{"compound": "BaGe4O9", "space_group": "P321", "method": "r2SCAN", "density [g/cm³]": 5.10, "cohesive energy [eV/atom]": 5.18, "lab value": "BaGe4O9 (hexagonal): density 5.09 g/cm³"}
{"compound": "tetragonal SmNi2Sn2", "space_group": "P4/nmm", "system": "(102) surface, no spin", "method": "r2SCAN", "work function [eV]": 4.13}
{"compound": "tetragonal Cu2AlBSe4", "space_group": "I-4", "method": "the study of doping limits (r²SCAN, against HSE06's band edges)", "n-type doping limit below the conduction-band bottom [eV]": 1.796, "p-type doping limit above the valence-band top [eV]": -0.42}
{"compound": "orthorhombic Gd2US5", "space_group": "Pnma", "method": "r2SCAN", "density [g/cm³]": 6.74, "energy above competing phases [meV/atom]": -5, "cohesive energy [eV/atom]": 5.69}
{"compound": "monoclinic Ti2Si2O7", "space_group": "C2/m", "method": "PBE0", "computed band gap [eV]": 3.96}
{"compound": "tetragonal TiBe4", "space_group": "I4/mmm", "system": "(001) surface", "method": "r2SCAN", "surface energy [J/m²]": 2.52}
{"compound": "Mg14HgFeSi8O32", "space_group": "P-1", "method": "r²SCAN+U", "density [g/cm³]": 3.74, "energy above competing phases [meV/atom]": 36}
{"compound": "Hf4Bi3Te", "space_group": "P-6m2", "method": "r²SCAN+rVV10", "energy of formation [eV per atom]": -0.27}